Computed values

Ti2Ta3Nb2 [C2/m] | r2SCAN meta-GGA | theoretical band gap: 0.00 eV